Calculations on pyridine adsorbed on Si(100)-(2×1), with one Cl on each dimer atom (coverage 0.85 per nm², intact) with r2SCAN+rVV10 (remark: not checked against measurements) yield an adsorption energy E_ads (negative = exothermic) of -0.30 eV.
Calculations on C2H4 on non-crystalline Al2O3 with 7.2 F per nm² (coverage 0.90 per nm², intact) with ωB97M-V//r2SCAN+rVV10 (remark: not checked against measurements; one small patch, and a learned potential made the glass; the surface is metastable, as it has a lower form) yield an adsorption energy E_ads (negative = exothermic) of -0.77 eV.